## amorphous SiO$_2$ film surface with an areal OH density of 4.1/nm², reaction triazole → C2H2N3* + H* (by N-H scission, opening one of the surface's Si-O bonds; triazole = 1,2,4-triazole), 1.45 nm² periodic slab, gas held at 10 Pa
transition-state theory on rev-vdW-DF2//r²SCAN+rVV10 results
remark: this method missed its lab check on sticking probabilities; one patch of a glass that a learned potential made; the product can fall back, so it assumes a further step that takes 1 s; the slab has a lower form; with estimated vibrations
log10 of the net rate per site in s⁻¹ at 150 °C, ignoring competing reactions: -15.8
log10 of the net rate per site in s⁻¹ at 250 °C, ignoring competing reactions: -15.4
log10 of the net rate per site in s⁻¹ at 350 °C, ignoring competing reactions: -15.3
log10 of the net rate per site in s⁻¹ at 450 °C, ignoring competing reactions: -15.3